First-principles data

TiCu2Al (110) surface (P4mm), 6.2 Å slab by GGA-PBE => workfunction 4.35 eV
AlGaAs2 (P4/mmm), (110) surface, 13.4 Å film by GGA-PBE => workfunction 4.66 eV
MnAs (001) surface (Pnma), 11.9 Å slab by r2SCAN meta-GGA (remark: doubtful) => workfunction 4.86 eV
MnP-type NiSi (100) surface (Pnma), 10.2 Å slab by GGA-PBE => workfunction 4.75 eV; vs expt.: NiSi (Pnma): work function = 4.82 eV
rock-salt ScN (001) surface, 20.3 Å slab by DFT-LDA => workfunction 3.87 eV
Ta2TiC3 (001) surface (Immm), 14.0 Å slab by r2SCAN meta-GGA => workfunction 4.00 eV
NiAs-type VP (10-10) surface, 13.6 Å slab by GGA-PBEsol => workfunction 4.84 eV
CoNi (110) surface (P4/mmm), 6.9 Å slab by GGA-PBEsol => workfunction 4.89 eV
NbS (11-20) surface (P-6m2), 6.5 Å slab by r2SCAN meta-GGA => workfunction 3.97 eV
TaN, (10-10)-oriented film, thickness ≈ 8 Å, V substituted for the outermost Ta by GGA-PBE => workfunction 3.80 eV
SnGe (0001) surface (P-6m2), 14.1 Å film with H-terminated surfaces by DFT-LDA => workfunction 4.44 eV
BaMgGe (100) surface (P4/nmm), 11.6 Å slab by GGA-PBE => workfunction 2.92 eV
CoPt2Ni (110) surface (Pmmm), 8.6 Å slab by PW91 => workfunction 5.26 eV
Au2Ag (0001) surface (P-3m1), 7.0 Å slab by r2SCAN meta-GGA (remark: doubtful) => workfunction 5.02 eV
CoCu (11-20) surface (P-6m2), 3.7 Å slab by GGA-PBEsol => workfunction 4.61 eV
PtAuSn2 (P-3m1), (11-20) surface, 8.6 Å film by GGA-PBEsol => workfunction 4.57 eV
IrGe (001) surface (Pnma), 6.3 Å slab by GGA-PBEsol => workfunction 4.83 eV
NiAg (110) surface (Pm-3m), 8.5 Å slab by GGA-PBE => workfunction 4.49 eV
Ti2CN (010) surface (Cmmm), 4.2 Å slab by GGA-PBEsol (remark: doubtful) => workfunction 3.28 eV
W2Mo (Fmmm), (010) surface, 8.9 Å film by GGA-PBE => workfunction 4.84 eV
AuGa (001) surface (Pnma), 12.9 Å slab by optB88-vdW => workfunction 4.51 eV
InGaNSb (11-20) surface (R3m), 9.7 Å slab by PBEsol+D3(BJ) => workfunction 4.30 eV
NaCl-type ScSb (001) surface, 17.7 Å slab by GGA-PBE => workfunction 4.33 eV
AgCuIn4 (100) surface (I422), 10.2 Å slab by GGA-PBEsol => workfunction 4.04 eV
Ni3Sn2Sb2 (001) surface (C2/m), 15.1 Å slab by vdW-DF-cx => workfunction 4.06 eV
MoP (P-6m2), (11-20) surface, 6.4 Å film by rev-vdW-DF2 => workfunction 4.80 eV
LiFe6Ge4 (10-11) surface (R-3m), 8.4 Å slab by GGA-PBEsol (remark: not the ground state) => workfunction 3.75 eV
Lu2Pd2In (100) surface (P4/mbm), 7.6 Å slab by GGA-PBEsol => workfunction 3.45 eV
ZnAl2 (001) surface (Immm), 8.5 Å slab by PBE+D3 => workfunction 3.82 eV
TiPtSi2 (100) surface (Pmn2_1), 8.0 Å slab by GGA-PBEsol => workfunction 4.45 eV
theta-Al2Cu (I4/mcm), (101) surface, 9.4 Å film by r2SCAN+D3(BJ) => workfunction 4.62 eV
dhcp K (10-10) surface, 16.3 Å slab by r2SCAN meta-GGA => workfunction 2.40 eV; vs expt.: K (Im-3m): work function = 2.29 eV (polycrystal, photoelectric effect)